At the mBJ level, Rb2KNb3O9 in P3m1 (at p = 12 GPa) shows a theoretical bandgap of 2.91 eV. According to hybrid DFT (HSE06), NaAgBaFeV2O8 in P3m1 has a theoretical bandgap of 2.77 eV.